DFT results

Within r2SCAN meta-GGA, the InAlAs2(001)–GdSi interface is found to have a specific interface energy γ_i of 0.0358 J m⁻².